Simulation summary

We ran r²SCAN on monoclinic ScCo<sub>2</sub>H in C2/m and found that its E<sub>f</sub> is -0.2 eV per atom.
We ran r²SCAN on YGaMoO6 in P21/c and found that its E<sub>f</sub> is -2.6 eV per atom.
When orthorhombic YZrIrO<sub>6</sub> in Pca2<sub>1</sub> is calculated with r²SCAN, the E<sub>f</sub> is -2.6 eV per atom.
When MoN in Pnma (no spin) is calculated with r²SCAN, the E<sub>f</sub> is -0.5 eV per atom. When MoN (phase not stated) is measured, the formation enthalpy is -70 kJ/mol.
We ran r²SCAN on hexagonal ScZn<sub>2</sub> in P6<sub>3</sub>/mmc and found that its E<sub>f</sub> is -0.4 eV per atom.
We ran r2SCAN+rVV10 on monoclinic Ba<sub>3</sub>MgTe<sub>4</sub> in P2<sub>1</sub>/m and found that its E<sub>f</sub> is -1.8 eV per atom.
When tetragonal Ni<sub>2</sub>Pd<sub>2</sub>Cu in I4/mmm is calculated with r²SCAN, the E<sub>f</sub> is 0.0 eV per atom.
When hexagonal ScB<sub>3</sub>S<sub>6</sub> in P-6 is calculated with r2SCAN+rVV10, the E<sub>f</sub> is -0.8 eV per atom.
We ran r²SCAN on Mg2AsBr in I-42d, #122 and found that its E<sub>f</sub> is -1.0 eV per atom.
When NiPd5Hg4 in P4/mmm is calculated with r²SCAN, the E<sub>f</sub> is -0.2 eV per atom.
When monoclinic Pd<sub>2</sub>O(SO<sub>4</sub>) in P2/m is calculated with r2SCAN+rVV10, the E<sub>f</sub> is -1.0 eV per atom.
When Zn2InNbN4 in Pmn21 is calculated with r²SCAN, the E<sub>f</sub> is -0.5 eV per atom.
When Ca3PN in Pm-3m is calculated with r²SCAN, the E<sub>f</sub> is -1.2 eV per atom.
We ran r²SCAN on orthorhombic Zr<sub>5</sub>TiN<sub>2</sub> in Pmmm and found that its E<sub>f</sub> is -1.0 eV per atom.
When monoclinic Nb<sub>3</sub>V<sub>2</sub>Ge in C2/c is calculated with r²SCAN, the E<sub>f</sub> is -0.3 eV per atom.
When tetragonal TiNi<sub>4</sub>P<sub>2</sub> in P4<sub>2</sub>/mnm is calculated with r²SCAN, the E<sub>f</sub> is -0.7 eV per atom.
When orthorhombic NiScAlS<sub>4</sub> in Cmc2<sub>1</sub> is calculated with r2SCAN+rVV10, the E<sub>f</sub> is -1.4 eV per atom.
When hexagonal BaCaS<sub>2</sub> in P6<sub>3</sub>/mmc is calculated with r²SCAN, the E<sub>f</sub> is -2.2 eV per atom.
We ran r2SCAN+rVV10 on monoclinic Bi<sub>2</sub>SnS<sub>5</sub> in P2<sub>1</sub>/m and found that its E<sub>f</sub> is -0.4 eV per atom.
We ran r²SCAN on monoclinic Ba<sub>2</sub>WPN<sub>5</sub> in P2<sub>1</sub> and found that its E<sub>f</sub> is -0.9 eV per atom.
We ran r²SCAN on orthorhombic Ba<sub>2</sub>Mg<sub>3</sub>O<sub>5</sub> in Pmmn and found that its E<sub>f</sub> is -2.8 eV per atom.
When tetragonal Mg<sub>3</sub>Fe<sub>4</sub>Pd<sub>6</sub>ZnAl<sub>6</sub> in P4/mmm is calculated with r²SCAN, the E<sub>f</sub> is -0.5 eV per atom.
When triclinic Ta<sub>2</sub>SbO<sub>7</sub> in P1 is calculated with r2SCAN+rVV10, the E<sub>f</sub> is -2.7 eV per atom.
We ran r²SCAN on orthorhombic RbSr<sub>2</sub>AsI<sub>2</sub> in Pmmn and found that its E<sub>f</sub> is -1.6 eV per atom.
When monoclinic MgSc<sub>2</sub>S<sub>4</sub> in P2/m is calculated with r²SCAN, the E<sub>f</sub> is -2.0 eV per atom.
We ran r²SCAN on orthorhombic Zr<sub>3</sub>O in Cccm and found that its E<sub>f</sub> is -1.5 eV per atom.
When monoclinic SrCoMnN<sub>2</sub> in Cc is calculated with r²SCAN, the E<sub>f</sub> is -0.6 eV per atom.
We ran HSE06 on triclinic Sr<sub>2</sub>La<sub>4</sub>Al<sub>3</sub>Ti<sub>2</sub>WO<sub>18</sub> in P-1 and found that its E<sub>f</sub> is -3.2 eV per atom.
When monoclinic NiIr<sub>2</sub>O<sub>5</sub> in C2/m is calculated with r2SCAN+U, the E<sub>f</sub> is -1.0 eV per atom.
When PdTiO4 in P2/c is calculated with r2SCANh, the E<sub>f</sub> is -1.8 eV per atom.
When triclinic Mg<sub>2</sub>TiNbO<sub>5</sub>N in P1 is calculated with r²SCAN, the E<sub>f</sub> is -2.8 eV per atom.
We ran r²SCAN on orthorhombic Ta<sub>4</sub>Si in Fmmm and found that its E<sub>f</sub> is -0.3 eV per atom.